First-principles data

When a Zn atom (bonded to 4 O; 3.42 Å from the defect) at an O vacancy (charge 0; the missing O was bonded to 2 In and 1 Zn; nearest metals In at 2.0 Å, In at 2.1 Å, Zn at 2.6 Å, Zn at 2.8 Å and Zn at 3.4 Å) in amorphous InZnO_x (In/Zn = 1/3) is calculated with HSE06 on r2SCAN geometries (remark: such values missed their lab check; a learned potential made the glass; it may ionize in a larger cell), the quadrupole coupling C_Q of ⁶⁷Zn is 18.3 MHz. We ran HSE06 on r2SCAN geometries on a Zn atom (bonded to 4 O; 3.82 Å from the defect) at interstitial H (charge -1; as H on metal; nearest metals Ga at 1.6 Å, Zn at 1.9 Å, Zn at 3.1 Å, In at 3.2 Å and In at 3.3 Å) in In-Ga-Zn oxide (amorphous, 2:1:3 metal atomic ratio) (remark: such values missed their lab check; a learned potential made the glass; usually not the lowest form at this charge; includes a lasting rearrangement of the glass) and found that its quadrupole coupling C_Q of ⁶⁷Zn is 31.2 MHz. When a Zn atom (neighbours O at 1.86, 1.93, 2.15 and 2.16 Å; nearest metal Zn at 2.81 Å; 3.08 Å from the defect) at interstitial H (charge +1; as a hydroxyl; nearest metals Zn at 2.4 Å, Ga at 2.4 Å, Zn at 2.5 Å, Zn at 2.7 Å and Ga at 2.9 Å) in amorphous GaZnO_x (Ga/Zn = 1/2) is calculated with LAK on r2SCAN geometries (remark: such values missed their lab check; a learned potential made the glass), the quadrupole coupling C_Q of ⁶⁷Zn is -35.2 MHz and the field-gradient asymmetry η is 0.23. We ran HSE06 on r2SCAN geometries on a Zn atom (bonded to 4 O at 1.90 to 1.97 Å) in amorphous InZnO_x (In/Zn = 1/5) (defect-free, quenched sample 6) (remark: such values missed their lab check; a learned potential made the glass) and found that its quadrupole coupling C_Q of ⁶⁷Zn is 21.3 MHz. We ran HSE06 on r2SCAN geometries on a Zn atom (bonded to 4 O at 1.93 to 2.03 Å) (the higher in coupling of 2 such) in amorphous InZnO_x (In/Zn = 2/1) (defect-free, quenched sample 4) (remark: such values missed their lab check; a learned potential made the glass; the sign means little, as η is near 1) and found that its quadrupole coupling C_Q of ⁶⁷Zn is 17.2 MHz. We ran LAK on r2SCAN geometries on a Zn atom (bonded to 4 O; 2.40 Å from the defect) at interstitial H (charge +1; as a hydroxyl; nearest metals Zn at 2.4 Å, Ga at 2.4 Å, Ga at 2.6 Å, Zn at 2.6 Å and Ga at 2.8 Å) in amorphous GaZnO_x (Ga/Zn = 2/1) (remark: such values missed their lab check; a learned potential made the glass; includes a lasting rearrangement of the glass) and found that its quadrupole coupling C_Q of ⁶⁷Zn is 15.3 MHz. When a Zn atom (bonded to 4 O; to 5 O without the defect; 3.43 Å from the defect) at an O vacancy (charge +2; the missing O was bonded to 1 Ga and 3 Zn; nearest metals Zn at 2.2 Å, Ga at 2.3 Å, Zn at 2.5 Å, Zn at 2.6 Å and Ga at 3.1 Å) in In-Ga-Zn oxide (amorphous, 1:3:6 metal atomic ratio) is calculated with r²SCAN (remark: such values missed their lab check; a learned potential made the glass; includes a lasting rearrangement of the glass), the quadrupole coupling C_Q of ⁶⁷Zn is 21.2 MHz and the field-gradient asymmetry η is 0.45. When a Zn atom (bonded to 4 O; to 5 O without the defect; 3.73 Å from the defect) at interstitial H (charge +1; as a hydroxyl; nearest metals In at 2.6 Å, In at 2.7 Å, In at 2.7 Å, Zn at 2.9 Å and Ga at 2.9 Å) in In-Ga-Zn oxide (amorphous, 5:1:6 metal atomic ratio) is calculated with LAK on r2SCAN geometries (remark: such values missed their lab check; a learned potential made the glass; includes a lasting rearrangement of the glass), the quadrupole coupling C_Q of ⁶⁷Zn is 24.5 MHz. We ran HSE06 on r2SCAN geometries on a Zn atom (bonded to 4 O; 3.86 Å from the defect) at an O vacancy (charge 0; the missing O was bonded to 1 Ga and 2 Zn; nearest metals Ga at 1.5 Å, Zn at 1.5 Å, Zn at 2.2 Å, Zn at 3.2 Å and Zn at 3.6 Å) in amorphous GaZnO_x (Ga/Zn = 1/5) (remark: such values missed their lab check; a learned potential made the glass) and found that its quadrupole coupling C_Q of ⁶⁷Zn is -21.8 MHz. When a Zn atom (neighbours O at 1.95, 1.95, 2.01 and 2.08 Å; nearest metal Zn at 3.18 Å; 2.48 Å from the defect) at interstitial H (charge +1; as a hydroxyl; nearest metals Zn at 2.5 Å, Zn at 2.5 Å, Ga at 2.5 Å, In at 2.7 Å and In at 3.2 Å) in In-Ga-Zn oxide (amorphous, 2:1:2 metal atomic ratio) is calculated with LAK on r2SCAN geometries (remark: such values missed their lab check; a learned potential made the glass), the quadrupole coupling C_Q of ⁶⁷Zn is -22.6 MHz and the field-gradient asymmetry η is 0.41. We ran r²SCAN on a Zn atom (bonded to 4 O at 1.89 to 2.07 Å) in amorphous InZnO_x (In/Zn = 5/1) (defect-free, quenched sample 4) (remark: such values missed their lab check; a learned potential made the glass) and found that its quadrupole coupling C_Q of ⁶⁷Zn is -23.5 MHz and its field-gradient asymmetry η is 0.59. We ran HSE06 on r2SCAN geometries on a Zn atom (bonded to 5 O at 1.98 to 2.21 Å) in amorphous InZnO_x (In/Zn = 1/2) (defect-free, quenched sample 6) (remark: such values missed their lab check; a learned potential made the glass) and found that its quadrupole coupling C_Q of ⁶⁷Zn is 12.5 MHz. We ran LAK on r2SCAN geometries on a Zn atom (bonded to 4 O; 3.99 Å from the defect) at an O vacancy with one H 3.4 Å away (charge -1; as H on metal; the missing O was bonded to 3 In and 1 Zn; the metals nearest to the vacant site are Zn at 1.6 Å, In at 1.9 Å, In at 1.9 Å, In at 2.8 Å and In at 3.4 Å) in amorphous InZnO_x (In/Zn = 1/1) (remark: such values missed their lab check; a learned potential made the glass; it may ionize in a larger cell; metals trap two of the electrons, and in HSE06 such forms are almost never as stable as charge +1; the sign means little, as η is near 1) and found that its quadrupole coupling C_Q of ⁶⁷Zn is 16.3 MHz. When a Zn atom (bonded to 4 O; 3.77 Å from the defect) at interstitial H (charge -1; as H on metal; nearest metals In at 1.7 Å, Ga at 1.8 Å, Ga at 2.5 Å, Zn at 3.1 Å and Ga at 3.4 Å) in In-Ga-Zn oxide (amorphous, 1:2:1 metal atomic ratio) is calculated with HSE06 on r2SCAN geometries (remark: such values missed their lab check; a learned potential made the glass; usually not the lowest form at this charge; includes a lasting rearrangement of the glass), the quadrupole coupling C_Q of ⁶⁷Zn is 25.7 MHz. We ran LAK on r2SCAN geometries on a Zn atom (neighbours O at 1.90, 1.98 and 2.12 Å; H at 1.75 Å; nearest metal In at 3.04 Å; 1.75 Å from the defect) at interstitial H (charge -1; as H on metal; nearest metals Zn at 1.8 Å, In at 1.8 Å, Zn at 3.2 Å, Ga at 3.4 Å and Ga at 3.7 Å) in In-Ga-Zn oxide (amorphous, 4:1:1 metal atomic ratio) (remark: such values missed their lab check; a learned potential made the glass; usually not the lowest form at this charge; includes a lasting rearrangement of the glass) and found that its quadrupole coupling C_Q of ⁶⁷Zn is -29.5 MHz and its field-gradient asymmetry η is 0.72. We ran r²SCAN on a Zn atom (bonded to 5 O at 1.90 to 2.38 Å) in amorphous In-Ga-Zn oxide (In:Ga:Zn = 1:3:2) (defect-free, quenched sample 6) (remark: such values missed their lab check; a learned potential made the glass) and found that its quadrupole coupling C_Q of ⁶⁷Zn is -25.6 MHz and its field-gradient asymmetry η is 0.49. When a Zn atom (bonded to 5 O; to 4 O without the defect; 2.62 Å from the defect) at interstitial H (charge -1; as a hydroxyl; nearest metals Zn at 2.5 Å, Zn at 2.6 Å, Zn at 2.6 Å, Zn at 2.6 Å and In at 2.7 Å) in amorphous In-Ga-Zn oxide (In:Ga:Zn = 1:1:2) is calculated with HSE06 on r2SCAN geometries (remark: such values missed their lab check; a learned potential made the glass; it may ionize in a larger cell; metals trap two of the electrons, and in HSE06 such forms are almost never as stable as charge +1; includes a lasting rearrangement of the glass), the quadrupole coupling C_Q of ⁶⁷Zn is 16.8 MHz. When a Zn atom (bonded to 4 O; 3.86 Å from the defect) at an O vacancy holding two H (charge 0; as two H on metals; the missing O was bonded to 2 In, 1 Ga and 1 Zn; nearest metals Zn at 2.1 Å, Ga at 2.1 Å, In at 2.2 Å, In at 2.3 Å and In at 3.4 Å) in In-Ga-Zn oxide (amorphous, 5:1:3 metal atomic ratio) is calculated with LAK on r2SCAN geometries (remark: such values missed their lab check; a learned potential made the glass), the quadrupole coupling C_Q of ⁶⁷Zn is -23.9 MHz. We ran r²SCAN on a Zn atom (bonded to 4 O; 2.75 Å from the defect) at interstitial H (charge -1; as a hydroxyl; nearest metals In at 2.5 Å, Zn at 2.7 Å, Zn at 2.7 Å, In at 3.6 Å and Ga at 3.6 Å) in InGaZnO$_4$ in a low-density amorphous state at 4.75 g/cm³ (remark: such values missed their lab check; a learned potential made the glass; metals trap two of the electrons, and in HSE06 such forms are almost never as stable as charge +1) and found that its quadrupole coupling C_Q of ⁶⁷Zn is 35.3 MHz and its field-gradient asymmetry η is 0.75. We ran r²SCAN on a Zn atom (bonded to 4 O at 1.95 to 2.05 Å) (the 3rd highest in coupling of 3 such) in In-Ga-Zn oxide (amorphous, 1:1:4 metal atomic ratio) (defect-free, quenched sample 5) (remark: such values missed their lab check; a learned potential made the glass) and found that its quadrupole coupling C_Q of ⁶⁷Zn is -15.8 MHz and its field-gradient asymmetry η is 0.81. When a Zn atom (bonded to 4 O; 2.08 Å from the defect) at an O vacancy (charge 0; the missing O was bonded to 2 Ga and 1 Zn; nearest metals Ga at 1.5 Å, Ga at 1.7 Å, Zn at 2.1 Å, Ga at 3.2 Å and In at 3.5 Å) in amorphous In-Ga-Zn oxide (In:Ga:Zn = 10:1:1) is calculated with r²SCAN (remark: such values missed their lab check; a learned potential made the glass; it may ionize in a larger cell), the quadrupole coupling C_Q of ⁶⁷Zn is 22.2 MHz and the field-gradient asymmetry η is 0.85. When a Zn atom (bonded to 5 O; to 4 O without the defect; 3.85 Å from the defect) at interstitial H (charge -1; as H on metal; nearest metals Zn at 1.6 Å, Zn at 1.6 Å, Ga at 2.7 Å, Ga at 3.0 Å and Ga at 3.4 Å) in amorphous Ga-Zn oxide (Ga:Zn = 1:1) is calculated with LAK on r2SCAN geometries (remark: such values missed their lab check; a learned potential made the glass; usually not the lowest form at this charge; includes a lasting rearrangement of the glass), the quadrupole coupling C_Q of ⁶⁷Zn is 21.6 MHz.